Simulation summary

Formula  Symmetry  System  lab value  Functional  Result
chromium antimony trisulfide (CrSbS3)  R-3, No. 148  -  -  r2SCAN+rVV10  calculated density 4.09 g/cm^3; cohesive energy (E_coh) 3.77 eV/atom
Ti2AsF  Cmmm, No. 65  -  -  r2SCAN+U  calculated density 4.73 g/cm^3; total DOS at the Fermi energy 0.179 per eV per atom
Gd2NiO4  I4/mmm, No. 139  -  -  r2SCAN+U  calculated density 8.44 g/cm^3; E_compound − E_competing phases 144 meV atom⁻¹
KNdAg6Sc3NbO12  P312, No. 149  -  -  DFT-r2SCAN  calculated density 5.72 g/cm^3; E_compound − E_competing phases 63 meV atom⁻¹
Ti3Mn3GeSi2  P-6, No. 174  -  -  DFT-r2SCAN  calculated density 5.54 g/cm^3; E_compound − E_competing phases 0 meV atom⁻¹; cohesive energy (E_coh) 4.75 eV/atom; total DOS at the Fermi energy 0.45 per eV per atom
TaNb3C4  R-3m  -  -  DFT-r2SCAN  calculated density 9.39 g/cm^3; E_compound − E_competing phases 11 meV atom⁻¹; cohesive energy (E_coh) 7.87 eV/atom; total DOS at the Fermi energy 0.34 per eV per atom
C6Bi11  P-3m1, No. 164  non-spin-polarized  -  r2SCAN+rVV10  calculated density 8.82 g/cm^3; cohesive energy (E_coh) 4.29 eV/atom; total DOS at the Fermi energy 0.382 per eV per atom
SrLa2GeO6  Pna21  no spin  -  r2SCAN+U  calculated density 6.55 g/cm^3
alpha-dinitrogen tetroxide  -  -  density 1.979 g/cm³ (solid, 78 K)  r2SCAN+U+rVV10  calculated density 2.09 g/cm^3
BiAuOF2  P2_1/m, No. 11  non-spin-polarized  -  r2SCAN+rVV10  calculated density 9.83 g/cm^3; cohesive energy (E_coh) 3.72 eV/atom
Cu2C  Pnnm, No. 58  -  -  DFT-r2SCAN  calculated density 7.21 g/cm^3; E_compound − E_competing phases 877 meV atom⁻¹; cohesive energy (E_coh) 4.26 eV/atom; total DOS at the Fermi energy 0.49 per eV per atom
ZnGa2HfS6  P-31m, No. 162  -  -  r2SCAN+rVV10  calculated density 5.13 g/cm^3; E_compound − E_competing phases 222 meV atom⁻¹; cohesive energy (E_coh) 4.23 eV/atom
Ga8C  Fmm2, No. 42  -  -  DFT-r2SCAN  calculated density 5.75 g/cm^3; E_compound − E_competing phases 34 meV atom⁻¹; cohesive energy (E_coh) 3.34 eV/atom; total DOS at the Fermi energy 0.14 per eV per atom
silver indium sulfide (AgInS2)  R3m, No. 160  -  AgInS2 (chalcopyrite, I-42d): density 5 g/cm³ (low-temperature form)  DFT-r2SCAN  calculated density 5.43 g/cm^3; E_compound − E_competing phases 60 meV atom⁻¹; cohesive energy (E_coh) 3.30 eV/atom
Li2ZnS2  P3m1  no spin  -  DFT-r2SCAN  calculated density 2.88 g/cm^3; cohesive energy (E_coh) 3.36 eV/atom
MoGa2As4  P-6m2, No. 187  -  -  DFT-r2SCAN  calculated density 5.90 g/cm^3; E_compound − E_competing phases 209 meV atom⁻¹; cohesive energy (E_coh) 3.42 eV/atom
TiNb2Fe4Al  P4/mmm, No. 123  -  -  DFT-PBEsol  calculated density 7.81 g/cm^3; E_compound − E_competing phases 46 meV atom⁻¹; total DOS at the Fermi energy 0.57 per eV per atom
Y4Co19Ir  Imm2, No. 44  -  -  DFT-r2SCAN  calculated density 8.22 g/cm^3; E_compound − E_competing phases 52 meV atom⁻¹; cohesive energy (E_coh) 4.83 eV/atom; total DOS at the Fermi energy 0.79 per eV per atom
Cu2NiTeO5  P-1, No. 2  -  -  r2SCAN+U  calculated density 5.96 g/cm^3
Sr3HfO5  Fm-3m, No. 225  -  -  DFT-r2SCAN  calculated density 4.95 g/cm^3; E_compound − E_competing phases 219 meV atom⁻¹; cohesive energy (E_coh) 6.02 eV/atom
hafnium nitride (HfN)  P6_3/mmc, No. 194  -  HfN (Fm-3m): density 13.8 g/cm³; HfN (NaCl type, Fm-3m): cohesive energy 7.99 eV per atom  DFT-r2SCAN  calculated density 13.76 g/cm^3; E_compound − E_competing phases 34 meV atom⁻¹; cohesive energy (E_coh) 7.46 eV/atom; total DOS at the Fermi energy 0.23 per eV per atom
Zr2Re2OsZn  Cmcm, No. 63  -  -  DFT-r2SCAN  calculated density 13.30 g/cm^3; E_compound − E_competing phases 54 meV atom⁻¹; cohesive energy (E_coh) 6.40 eV/atom; total DOS at the Fermi energy 0.41 per eV per atom
MnTiTe2  P-3m1, No. 164  -  -  r2SCAN+rVV10  calculated density 6.27 g/cm^3; E_compound − E_competing phases 34 meV atom⁻¹; cohesive energy (E_coh) 4.01 eV/atom; total DOS at the Fermi energy 0.06 per eV per atom
Ba2NbMoO6  Pm-3m, No. 221  -  -  DFT-r2SCAN  calculated density 6.81 g/cm^3; E_compound − E_competing phases 16 meV atom⁻¹; cohesive energy (E_coh) 6.23 eV/atom; total DOS at the Fermi energy 0.11 per eV per atom